First-principles data

* amorphous oxide of In and Ga in the atomic ratio 1:1, In atom (bonded to 5 O; 3.55 Å from the defect) at an O vacancy (charge +2; the missing O was bonded to 3 Ga; nearest metals Ga at 2.0 Å, Ga at 2.2 Å, Ga at 2.3 Å, Ga at 3.2 Å and In at 3.5 Å): r2SCAN meta-GGA (remark: such values missed their lab check, which had only other elements; a learned potential made the glass) ¹¹⁵In C_Q 252 MHz, quadrupolar asymmetry 0.75
* amorphous oxide of In and Ga in the atomic ratio 2:1, In atom (with a share of the trapped electrons; neighbours O at 2.09, 2.13 and 2.23 Å; nearest metal In at 2.83 Å; 3.17 Å from the defect) at interstitial H (charge -1; as a hydroxyl; nearest metals In at 2.8 Å, In at 2.9 Å, Ga at 2.9 Å, In at 3.0 Å and In at 3.1 Å): HSE06 on r2SCAN geometries (remark: such values missed their lab check, which had only other elements; a learned potential made the glass; metals trap two of the electrons, and in HSE06 such forms are almost never as stable as charge +1; includes a lasting rearrangement of the glass) ¹¹⁵In C_Q -398 MHz, quadrupolar asymmetry 0.41
* amorphous oxide of In and Zn in the atomic ratio 2:1, In atom (bonded to 6 O; 3.61 Å from the defect) at an O vacancy holding two H (charge 0; as two H on metals; the missing O was bonded to 1 In and 2 Zn; nearest metals Zn at 2.0 Å, In at 2.1 Å, Zn at 2.3 Å, In at 3.4 Å and In at 3.4 Å): HSE06 on r2SCAN geometries (remark: such values missed their lab check, which had only other elements; a learned potential made the glass; the sign means little, as η is near 1) ¹¹⁵In C_Q 177 MHz
* amorphous oxide of In and Zn in the atomic ratio 1:2, In atom (bonded to 5 O; 2.57 Å from the defect) at interstitial H (charge +1; as a hydroxyl; nearest metals In at 2.5 Å, In at 2.5 Å, In at 2.6 Å, In at 2.7 Å and In at 3.5 Å): HSE06 on r2SCAN geometries (remark: such values missed their lab check, which had only other elements; a learned potential made the glass; includes a lasting rearrangement of the glass; the sign means little, as η is near 1) ¹¹⁵In C_Q -211 MHz
* amorphous indium gallium zinc oxide with an atomic ratio of In:Ga:Zn = 3:1:1, In atom (bonded to 6 O at 2.04 to 2.33 Å), quenched structure 5, no defects: r2SCAN with semicore states (remark: such values missed their lab check, which had only other elements; a learned potential made the glass) ¹¹⁵In C_Q 214 MHz
* amorphous In₂O₃, In atom (bonded to 5 O at 2.05 to 2.25 Å), quenched structure 7, no defects: r2SCAN with semicore states (remark: such values missed their lab check, which had only other elements; a learned potential made the glass; the sign means little, as η is near 1) ¹¹⁵In C_Q -226 MHz
* amorphous oxide of In and Ga in the atomic ratio 3:1, In atom (neighbours O at 2.12, 2.19, 2.21, 2.22 and 2.41 Å; H at 1.85 Å; nearest metal In at 3.03 Å; 1.85 Å from the defect) at an O vacancy holding one H (charge -1; as H on metal; the missing O was bonded to 3 In and 1 Ga; nearest metals In at 2.1 Å, In at 2.2 Å, Ga at 2.5 Å, In at 2.7 Å and In at 3.6 Å): r2SCAN meta-GGA (remark: such values missed their lab check, which had only other elements; a learned potential made the glass; it may ionize in a larger cell; metals trap two of the electrons, and in HSE06 such forms are almost never as stable as charge +1) ¹¹⁵In C_Q -77 MHz, quadrupolar asymmetry 0.49
* low-density amorphous InGaZnO₄ (5.24 g/cm³), In atom (bonded to 4 O; to 5 O without the defect; 3.81 Å from the defect) at interstitial H (charge +1; as a hydroxyl; nearest metals Zn at 2.5 Å, In at 2.7 Å, Zn at 3.0 Å, Zn at 3.1 Å and Ga at 3.4 Å): HSE06 on r2SCAN geometries (remark: such values missed their lab check, which had only other elements; a learned potential made the glass; includes a lasting rearrangement of the glass) ¹¹⁵In C_Q 345 MHz
* amorphous indium gallium zinc oxide with an atomic ratio of In:Ga:Zn = 3:2:1, In atom (neighbours O at 2.08, 2.11, 2.13 and 2.18 Å; H at 1.84 Å; nearest metal Zn at 3.27 Å; 1.84 Å from the defect) at an O vacancy holding one H (charge -1; as H on metal; the missing O was bonded to 4 In; nearest metals In at 1.9 Å, In at 2.1 Å, In at 2.4 Å, In at 2.9 Å and Ga at 3.5 Å): HSE06 on r2SCAN geometries (remark: such values missed their lab check, which had only other elements; a learned potential made the glass; it may ionize in a larger cell; metals trap two of the electrons, and in HSE06 such forms are almost never as stable as charge +1) ¹¹⁵In C_Q -62 MHz, quadrupolar asymmetry 0.47
* amorphous In-Zn oxide (In:Zn = 5:1), In atom (with a share of the trapped electrons; neighbours O at 2.17, 2.24, 2.25 and 2.26 Å; nearest metal In at 2.86 Å; 1.8 Å from the defect) at an O vacancy with one H 2.1 Å away (charge -1; as H on metal; the missing O was bonded to 3 In; the metals nearest to the vacant site are In at 1.7 Å, In at 1.8 Å, In at 2.2 Å, In at 3.6 Å and In at 3.9 Å): HSE06 on r2SCAN geometries (remark: such values missed their lab check, which had only other elements; a learned potential made the glass; the structure isn't a minimum in HSE06; metals trap two of the electrons, and in HSE06 such forms are almost never as stable as charge +1; the sign means little, as η is near 1) ¹¹⁵In C_Q 198 MHz, quadrupolar asymmetry 0.95
* amorphous indium gallium zinc oxide with an atomic ratio of In:Ga:Zn = 4:1:1, In atom (bonded to 4 O at 2.06 to 2.09 Å), quenched structure 7, no defects: LAK on r2SCAN geometries (remark: such values missed their lab check, which had only other elements; a learned potential made the glass) ¹¹⁵In C_Q -164 MHz
* amorphous In-Ga-Zn oxide (In:Ga:Zn = 10:1:1), In atom (bonded to 6 O; to 5 O without the defect; 3.48 Å from the defect) at an O vacancy with one H 2.3 Å away (charge -1; as H on metal; the missing O was bonded to 3 In; the metals nearest to the vacant site are In at 1.5 Å, In at 1.9 Å, In at 2.3 Å, In at 3.1 Å and In at 3.5 Å): LAK on r2SCAN geometries (remark: such values missed their lab check, which had only other elements; a learned potential made the glass; it may ionize in a larger cell; metals trap two of the electrons, and in HSE06 such forms are almost never as stable as charge +1) ¹¹⁵In C_Q 293 MHz